Computed values

| formula | space group | functional | net magnetization [Bohr magnetons per atom] |
|---|---|---|---|
| Cu2CoAlS4 | P-4m2, #115 | DFT (r2SCAN) | 0.00 |